Simulation summary

diamond-cubic germanium, interstitial aluminum atom (Alᵢ), defect charge of +1; DFT (PBEsol) (remark: from a small supercell, whose images affect the defect strongly; the host's gap nearly or wholly closes in this functional); isotropic on-site force constant of Al 5.6 eV/Å²
BN (space group F-43m), Al on B's site, neutral; r2SCAN meta-GGA; isotropic on-site force constant of Al 39.0 eV/Å²
bixbyite In2O3 (space group Ia-3), Al on In's site, S6-symmetric In site, neutral; DFT (PBEsol); Al self-force constant along the softest principal axis 10.2 eV/Å²; on-site force constant of Al along the intermediate principal axis 13.0 eV/Å²; maximum principal value of the onsite force-constant tensor Φ_ii of the aluminum atom 13.0 eV/Å²
zinc-blende aluminum monophosphide; DFT (PBEsol); isotropic on-site force constant of Al 10.8 eV/Å²
4H-carborundum (space group P6₃mc), interstitial aluminum atom (Alᵢ), 4H phase, in the +3 charge state; r2SCAN meta-GGA; Al self-force constant along the softest principal axis 31.2 eV/Å²; on-site force constant of Al along the intermediate principal axis 31.2 eV/Å²; maximum principal value of the onsite force-constant tensor Φ_ii of the aluminum atom 31.4 eV/Å²
cubic C (carbon) (space group Fd-3m), interstitial aluminum atom (Alᵢ), defect charge of -1; r2SCAN meta-GGA; Al self-force constant along the softest principal axis 25.6 eV/Å²; on-site force constant of Al along the intermediate principal axis 36.0 eV/Å²; maximum principal value of the onsite force-constant tensor Φ_ii of the aluminum atom 41.7 eV/Å²
zinc-blende gallium monophosphide, substitutional aluminum impurity at the gallium site (Al_Ga), zero net charge; r2SCAN meta-GGA; isotropic on-site force constant of Al 11.7 eV/Å²
zinc-blende InAs (space group F-43m), Al on In's site, neutral; DFT (PBEsol) (remark: the host's gap nearly or wholly closes in this functional); isotropic on-site force constant of Al 8.2 eV/Å²
beta-trisilicon tetranitride, interstitial aluminum atom (Alᵢ), defect charge of +3; r2SCAN meta-GGA; Al self-force constant along the softest principal axis 5.0 eV/Å²; on-site force constant of Al along the intermediate principal axis 6.8 eV/Å²; maximum principal value of the onsite force-constant tensor Φ_ii of the aluminum atom 6.8 eV/Å²
monoclinic gallium sesquioxide, substitutional aluminum impurity at the gallium site (Al_Ga), tet. Ga position, uncharged defect; HSE06 hybrid DFT; Al self-force constant along the softest principal axis 22.7 eV/Å²; on-site force constant of Al along the intermediate principal axis 26.8 eV/Å²; maximum principal value of the onsite force-constant tensor Φ_ii of the aluminum atom 29.8 eV/Å²
monoclinic hafnium(IV) oxide (space group P2₁/c), substitutional aluminum impurity at the hafnium site (Al_Hf), defect charge of -1; HSE06 hybrid DFT; Al self-force constant along the softest principal axis 10.0 eV/Å²; on-site force constant of Al along the intermediate principal axis 11.7 eV/Å²; maximum principal value of the onsite force-constant tensor Φ_ii of the aluminum atom 16.4 eV/Å²
rhombohedral ZnInGaO₄ (IGZO) (space group R3m), substitutional aluminum impurity at the gallium site (Al_Ga), ordered host, defect in charge state 0; DFT (PBEsol); Al self-force constant along the softest principal axis 15.1 eV/Å²; on-site force constant of Al along the intermediate principal axis 21.4 eV/Å²; maximum principal value of the onsite force-constant tensor Φ_ii of the aluminum atom 21.4 eV/Å²
wurtzite gallium mononitride, substitutional aluminum impurity at the gallium site (Al_Ga), zero net charge; r2SCAN meta-GGA; Al self-force constant along the softest principal axis 20.3 eV/Å²; on-site force constant of Al along the intermediate principal axis 21.6 eV/Å²; maximum principal value of the onsite force-constant tensor Φ_ii of the aluminum atom 21.6 eV/Å²
cubic boron monoarsenide, substitutional aluminum impurity at the boron site (Al_B), zero net charge; DFT (PBEsol); isotropic on-site force constant of Al 17.0 eV/Å²
diamond cubic elemental silicon, substitutional aluminum (Al_Si), defect charge of -1; r2SCAN meta-GGA; isotropic on-site force constant of Al 11.8 eV/Å²